AuRhTa in Imm2, No. 44 was studied in r2SCAN meta-GGA, where its wavelength of the dip in R(λ) equals 720 nm and its R at the reflectance dip equals 43 %. AuMg3Pd4 in Pmmm, No. 47 was studied in r2SCAN meta-GGA, where its palladium 4d occupation number per atom equals 9.6, its DOS-weighted average of E − EF over occupied Pd 4d states equals -2.78 eV, its gold 5d occupation number per atom equals 9.8 and its DOS-weighted average of E − EF over occupied Au 5d states equals -4.47 eV. Within r2SCAN meta-GGA, O9Se3Zr in Cc, No. 9 is found to have an energy above the convex hull of 39 meV per atom, a cohesive energy Ec of 4.35 eV atom⁻¹ and a ρ_calc of 3.80 g/cm³. AlGaMo in P-1, No. 2 was studied in r2SCAN meta-GGA, where its imaginary dielectric function ε2 (interband only) at 0.5 eV equals 38, its imaginary dielectric function ε2 (interband only) at 0.75 eV equals 34, its imaginary dielectric function ε2 (interband only) at 1 eV equals 25, its imaginary dielectric function ε2 (interband only) at 1.25 eV equals 22, its imaginary dielectric function ε2 (interband only) at 1.5 eV equals 22 and its imaginary dielectric function ε2 (interband only) at 2 eV equals 22. Within r2SCAN meta-GGA, CuRu3Y4 in P4/mmm, No. 123 is found to have a shortest Y–Ru bond length of 2.93 angstrom and a shortest Y–Cu bond length of 2.97 angstrom. Within r2SCAN meta-GGA, Ag2AuCa3 in P4/mmm, No. 123 is found to have a product of resistivity and electron mean free path along the least favourable axis of 10.3 ×10⁻¹⁶ Ω m². Within r²SCAN+rVV10, Al2HgPo4 in I-4, No. 82 is found to have a me* (∥ ab) of 0.058 m₀ and a c-axis electron effective mass of 0.16 m₀. Ag5AuF8 in I-4 was studied in r2SCAN meta-GGA, where its elastic stiffness C16 equals -4.7 GPa. Within r²SCAN+U+rVV10 shifted to the HSE06 gap, Cl4OTlW in C2/m, No. 12 is found to have a refractive index at 589 nm normal to the bc plane of 2.41, a refractive index nc at 589 nm of 2.59 and a refractive index for 589 nm light polarised parallel to the b-axis of 2.62. GaLa2Pt3Si4 in P-4m2, No. 115 was studied in r2SCAN meta-GGA, where its calculated band gap in the presence of spin-orbit coupling equals 0.00 eV. I6KPu2 in P-31m, No. 162 was studied in r²SCAN+U, where its potassium 3p occupation number per atom equals 6.0, its DOS-weighted average of E − E_VBM over occupied K 3p states equals -15.19 eV, its plutonium 6d occupation number per atom equals 1.7, its plutonium 5f occupation number per atom equals 5.6, its DOS-weighted average of E − E_VBM over occupied Pu 5f states equals -1.30 eV and its iodine 5p occupation number per atom equals 5.3. Within r2SCAN meta-GGA, Ge2Ni7Zn6 in Fd-3m, No. 227 is found to have a ratio of absorption cross-section to particle volume for a small sphere suspended in water at wavelengths of 400 to 700 nm of 26 μm²/μm³ and a ratio of absorption cross-section to particle volume for a small sphere suspended in water at wavelengths of 700 to 1350 nm of 5.2 μm²/μm³. F6MgTe in R-3, No. 148 was studied in r²SCAN shifted to the HSE06 gap, where its direct optical absorption onset E_onset at 1 μm⁻¹ equals 5.74 eV, its calculated E_onset − Eg equals 0.02 eV, its direct optical absorption onset E_onset at 10 μm⁻¹ equals 5.89 eV, its α_dir(589 nm) equals 0.00 per μm and its maximum theoretical PV efficiency for a 0.5-micrometer-thick absorber (direct absorption only) equals 0.0 %. Within r²SCAN+rVV10, GaLa3O in C2/m, No. 12 is found to have a cell volume per atom of 29.0 Å³/atom. Within r2SCAN meta-GGA, Pd3Cu2Sn in Cmmm is found to have a mean imaginary dielectric constant ε₂ due to interband transitions at wavelengths of 800 to 2500 nm of 36. Within r2SCAN meta-GGA, AgBa6Cu in P-31c, No. 163 is found to have a barium 5p occupation number per atom of 6.0, a DOS-weighted average of E − EF over occupied Ba 5p states of -14.76 eV, a copper 3d occupation number per atom of 9.9, a DOS-weighted average of E − EF over occupied Cu 3d states of -3.08 eV, a silver 4d occupation number per atom of 9.9 and a DOS-weighted average of E − EF over occupied Ag 4d states of -5.23 eV. Ba3Pd8Pt in R-3m was studied in r2SCAN meta-GGA, where its product of resistivity and electron mean free path along the least favourable axis equals 56.0 ×10⁻¹⁶ Ω m². Within r2SCAN meta-GGA, TlSr3RhO6 in R-3c is found to have an avg. Bader charge (Tl) of 1.33 e, an avg. Bader charge (Sr) of 1.60 e, an avg. Bader charge (Rh) of 1.26 e and an avg. Bader charge (O) of -1.23 e. Within r²SCAN+rVV10, Na2Ga2TeSe3 in C2 is found to have a gallium 4s occupation number per atom of 1.0, a DOS-weighted average of E − E_VBM over occupied Ga 4s states of -6.91 eV, a gallium 4p occupation number per atom of 1.8, a tellurium 5s occupation number per atom of 1.7, a DOS-weighted average of E − E_VBM over occupied Te 5s states of -10.29 eV and a tellurium 5p occupation number per atom of 4.6. Cu4P10Pb in R3m, No. 160 was studied in r²SCAN shifted to the HSE06 gap, where its long-wavelength refractive index equals 3.49, its electronic part of the relative permittivity (εel) equals 12.2, its refractive index n (λ = 589 nm) equals 4.48, its Δn (long-wavelength limit) equals 0.029, its optical anisotropy Δn (589 nm) equals 0.175 and its direct optical absorption onset E_onset at 1 μm⁻¹ equals 1.81 eV. Sc2Mg8Ag in P4/mmm was studied in r2SCAN meta-GGA, where its imaginary dielectric function ε2 (interband only) at 3 eV equals 11 and its imaginary dielectric function ε2 (interband only) at 5 eV equals 3.3. IrNiRhZr in Pmmm, No. 47 was studied in r2SCAN meta-GGA, where its total magnetic moment per atom equals 0.14 μ_B/atom. Ac2AsH2I in P-3m1 was studied in r²SCAN shifted to the HSE06 gap, where its calculated E_onset − Eg equals 0.34 eV, its direct optical absorption onset E_onset at 10 μm⁻¹ equals 2.63 eV, its α_dir(589 nm) equals 0.00 per μm and its maximum theoretical PV efficiency for a 0.5-micrometer-thick absorber (direct absorption only) equals 11.0 %. Al3NiSc4 in P4/mmm, No. 123 was studied in r2SCAN meta-GGA, where its g(EF) equals 0.40 per eV per atom.